crystal & space group & functional & result \\
\hline
RuOF$_2$ & Pca2$_1$ & r2SCAN+rVV10 & nearest-neighbour bond length d(Ru–F) 1.83 angstrom; nearest-neighbour bond length d(Ru–O) 1.93 angstrom \\
Mg2MnSe3 & Imm2 & r2SCAN+rVV10 shifted to the HSE06 gap & refractive index extrapolated to infinite wavelength 2.17; optical permittivity ε$_{opt}$ 4.72; n(589 nm) 2.27; long-wavelength birefringence 0.025; Δn(589 nm) 0.037; V-number 15 \\